Calculated properties

single gas-phase pair of neutral Bi atoms, lowest electronic state found, spin-unrestricted by scalar-relativistic Hartree-Fock (remark: unlike r2SCAN's) -> Nα − Nβ at R = 0.7 Å 4
Al atom adsorbed on the surface of a freestanding 1T-ZrS₂ monolayer by HSE06 hybrid DFT (remark: depends on the cell's size; not checked against measurements) -> neutral defect formation energy referenced to fcc Al 1.08 eV
YWC2 [Pnma], r2SCAN structure, axes b < a < c by HSE06 + Boltzmann transport with a constant mean free path (remark: the same calculation in r2SCAN missed its lab check; the mean Hall coefficient's sign depends on the scattering that is assumed; so anisotropic that a polycrystal's value can lie far from the mean) -> ordinary Hall coefficient for B ∥ a and ωcτ ≪ 1 at 295 K (RH < 0 for electrons) 0.404 ×10⁻¹⁰ m³/C, ordinary Hall coefficient R0 at 295 K in a weak field parallel to b (negative for electron-like carriers) -12.1 ×10⁻¹⁰ m³/C, ordinary part of the weak-field Hall coefficient at 295 K for H//c (RH < 0 if electron-like) 6.64 ×10⁻¹⁰ m³/C, ordinary RH at 295 K (low-field limit, directional average, negative if electron-like) -1.69 ×10⁻¹⁰ m³/C
a free-standing (101) film of 5 cation layers cut from tetragonal (P42/nmc) Hf0.5Zr0.5O2, indexed on a 3.6 × 3.6 × 5.2 Å cell, Hf and Zr in alternate planes, with 1 × (O replaced by 2 F) on each face per 45 Å² cell by one-shot HSE06 on r²SCAN+rVV10 orbitals and geometries (remark: not checked against measurements; the k-mesh can miss a band edge) -> ionisation energy on the higher-vacuum-level side 8.97 eV, ionization energy of the surface with the lower vacuum level 8.94 eV, electron affinity of the surface with the higher vacuum level 3.00 eV, EA (lower-vacuum-level face) 2.97 eV, computed band-gap energy (counting any surface states) 6.0 eV
GaAs:Bi (F-43m, N_Bi = 3.4×10²⁰ cm⁻³, 1.56% of As sites), periodic array of neutral dopants, at the undoped r2SCAN lattice by r2SCAN meta-GGA -> direction-averaged linear strain of the lattice at zero stress 0.183 %, dopant lattice expansion coefficient β = (Δa/a)/N 5.34 Å^3
gallium phosphide (GaP) [F4̄3m], substitutional Cd on the Ga site at the (111) intrinsic stacking fault, charge -1 by r²SCAN (VASP) (remark: not checked against measurements; uncertain by about 0.005 eV from the potential step across the fault) -> dopant segregation energy at the site closest to the fault plane, taken from the side of the polar fault with the lower dopant energy, negative values meaning segregation is favored -0.046 eV
4H-silicon carbide, Tiᵢ by HSE06 hybrid DFT (remark: a lower state may be missing; this method missed its lab check on levels) -> free-to-bound emission linewidth at 300 K (hole capture in charge state +1) 0.42 eV
near-interface C_Si defect in SiO₂/4H-SiC(11̄00), 1.1 Å into the 4H-SiC from interface 1, at a site bonded to 3 C + 1 O, Fermi level at the VBM of 4H-SiC, against graphite and Si by HISS (remark: one site in one model; not checked against measurements) -> formation energy, charge state +1 4.94 eV, formation energy, charge state 0 5.11 eV, formation energy, charge state -1 9.16 eV, formation energy, charge state -2 13.02 eV
the gas-phase dissociative ionization e⁻ + ZnH(NiPr2) → Zn(NiPr2)⁺ + H + 2 e⁻ by PBE0-D3(BJ)//ωB97X-D3(BJ) (remark: not checked against measurements; a ground state's spin is unsure) -> thermochemical threshold Eth(0 K) 10.19 eV
amorphous gallium-zinc oxide (2:1 Ga:Zn), 11 O atoms (those within 4 Å of the defect) at an O vacancy holding one H (charge +1; as H on metal; the missing O was bonded to 3 Ga; nearest metals Ga at 1.9 Å, Ga at 2.4 Å, Ga at 2.6 Å, Ga at 3.0 Å and Zn at 3.3 Å) by r2SCAN meta-GGA (remark: not checked against measurements; a learned potential made the glass; includes a lasting rearrangement of the glass; without the cell's charged background, about 0.2 eV higher per unit of positive charge) -> average defect-induced change in the initial-state O 1s binding energy of the same atoms -0.19 eV
methylated amorphous SiO₂ with 2.8 Si-CH₃/nm² and 1.4 OH/nm² (model of SiOCH), isopropoxodimethylaluminium adsorbed, 1.45 nm² cell by transition-state theory on HSE06-D3(BJ)//r²SCAN+rVV10 (remark: not checked against measurements; one patch of a glass that a learned potential made; the slab may have a lower form) -> Arrhenius activation energy Ea,des for desorption of the intact molecule, T = 250 °C 1.36 eV, 150 °C rate constant for desorption as the intact molecule, as log10(k/s⁻¹) 5.8, 250 °C rate constant for desorption as the intact molecule, as log10(k/s⁻¹) 8.9, 350 °C rate constant for desorption as the intact molecule, as log10(k/s⁻¹) 11.0, 450 °C rate constant for desorption as the intact molecule, as log10(k/s⁻¹) 12.5
germanium (Ge), Au_{Ge}, charge -1, no free-carrier scattering by r²SCAN + T-matrix and Boltzmann transport (remark: this method missed its lab check on dopants that give free carriers; rough, as its electronic state depends on the k-points; sensitive to a small gap between the defect's levels) -> lattice heat conductivity for 1 × 10¹⁷ defects per cubic centimetre at 300 K 59.9 W/m·K, phononic thermal conductivity at 300 K with 1 × 10¹⁸ defects per cubic centimeter 56.6 W/m·K, phonon contribution to the thermal conductivity at 300 K with 1 × 10¹⁹ defects per cm³ 43.3 W/m·K, lattice thermal conductivity at 300 K for a defect concentration of 1 × 10²⁰ cm⁻³ 21.2 W/m·K